First-principles data

carbon dangling bond back-bonded to three silicon atoms near the interface of SiO2 on the polar basal faces of 4H-SiC (model #3), 0.9 Å deep in 4H-SiC, interface 2, C-face (000-1) 4H-SiC/SiO2 by HSE06 (remark: one site in one model; one charge is only metastable; this method failed its lab check) -> vertical +1-to-0 level measured from the valence band maximum of 4H-SiC 0.19 eV, ionic relaxation energy in charge state 0 after a vertical transition from charge state +1 0.43 eV, configuration coordinate displacement ΔQ for the +1/0 transition 1.1 amu^½ Å